Calculated properties

Formula & Symmetry & Theory & Result \\
\hline
orthorhombic SrNi$_{2}$Ga$_{3}$ & Cmcm, no. 63 & r2SCAN & abs(C$_{Q}$) for Ni 7.06 MHz; highest Ni NQR frequency 3.65 MHz \\
monoclinic Sr$_{6}$ZnRu$_{2}$O$_{12}$ & C2/m, no. 12 & r2SCAN & abs(C$_{Q}$) for Ru 9.88 MHz; highest Ru NQR frequency 2.72 MHz \\
rhombohedral Sr$_{4}$RuO$_{6}$ & R$\bar{3}$c, no. 167 & r2SCAN & abs(C$_{Q}$) for O 4.23 MHz; highest O NQR frequency 1.21 MHz \\
monoclinic CrFLaO$_{4}$ & C2/m & r2SCAN & abs(C$_{Q}$) for Cr 11.4 MHz; highest Cr NQR frequency 5.88 MHz; EFG V$_{zz}$ (F) 2.02 ×10²¹ V/m²; fluorine electric field gradient (EFG) asymmetry parameter 0.77 \\
tetragonal BaIr$_{2}$Ga$_{2}$ & I4/mmm, no. 139 & r2SCAN & abs(C$_{Q}$) for Ga 15.5 MHz; highest Ga NQR frequency 7.74 MHz \\
orthorhombic La$_{3}$GeBi & Cmcm, no. 63 & r2SCAN+rVV10 & abs(C$_{Q}$) for Bi 185 MHz; highest Bi NQR frequency 30.4 MHz \\
tetragonal BiAlO$_{3}$ & P4mm, no. 99 & r2SCAN & abs(C$_{Q}$) for Al 0.170 MHz; highest Al NQR frequency 0.051 MHz \\
rhombohedral Na$_{3}$Mn$_{3}$CrS$_{8}$ & R$\bar{3}$m, no. 166 & r2SCAN & abs(C$_{Q}$) for Mn 6.56 MHz; highest Mn NQR frequency 1.76 MHz; EFG V$_{zz}$ (Cr) 0.52 ×10²¹ V/m²; chromium electric field gradient (EFG) asymmetry parameter 0.00; abs(C$_{Q}$) for Cr 1.88 MHz; highest Cr NQR frequency 0.941 MHz \\
monoclinic LiSr$_{2}$TcO$_{6}$ & P2$_{1}$/c, no. 14 & r2SCAN & abs(C$_{Q}$) for Sr 19.9 MHz; highest Sr NQR frequency 3.21 MHz; EFG V$_{zz}$ (Tc) 0.55 ×10²¹ V/m²; technetium electric field gradient (EFG) asymmetry parameter 0.60; abs(C$_{Q}$) for Tc 1.71 MHz; highest Tc NQR frequency 0.277 MHz \\
monoclinic Na$_{2}$CaCeBr$_{8}$ & P2/m, no. 10 & r2SCAN+rVV10 & abs(C$_{Q}$) for Ca 3.63 MHz; highest Ca NQR frequency 0.771 MHz \\
TiNbPd14 & P4/mmm & r2SCAN & abs(C$_{Q}$) for Nb 14.7 MHz; highest Nb NQR frequency 2.46 MHz \\
Mn3CrS8 & R-3m & r2SCAN+rVV10 & abs(C$_{Q}$) for Cr 6.79 MHz; highest Cr NQR frequency 3.88 MHz \\
orthorhombic Pd$_{2}$HfSn & Pmmn, no. 59 & r2SCAN & abs(C$_{Q}$) for Hf 575 MHz; highest Hf NQR frequency 122 MHz; EFG V$_{zz}$ (Sn) -11.2 ×10²¹ V/m²; tin electric field gradient (EFG) asymmetry parameter 0.04 \\
tetragonal Mn$_{3}$Pd$_{4}$Ga & I4/mmm, no. 139 & r2SCAN & abs(C$_{Q}$) for Ga 4.79 MHz; highest Ga NQR frequency 2.39 MHz \\
monoclinic SrMg$_{2}$Cu$_{2}$ & C2/m, no. 12 & r2SCAN & abs(C$_{Q}$) for Mg 5.85 MHz; highest Mg NQR frequency 1.75 MHz; EFG V$_{zz}$ (Cu) 4.16 ×10²¹ V/m²; copper electric field gradient (EFG) asymmetry parameter 0.17; abs(C$_{Q}$) for Cu 22.1 MHz; highest Cu NQR frequency 11.1 MHz \\
monoclinic C$_{6}$H$_{6}$Br$_{2}$Cl$_{2}$CuN$_{4}$ & C2/c, no. 15 & r2SCAN+rVV10 & abs(C$_{Q}$) for Br 192 MHz; highest Br NQR frequency 99.1 MHz; EFG V$_{zz}$ (Cl) 37.9 ×10²¹ V/m²; chlorine electric field gradient (EFG) asymmetry parameter 0.07; abs(C$_{Q}$) for Cl 74.9 MHz; highest Cl NQR frequency 37.5 MHz \\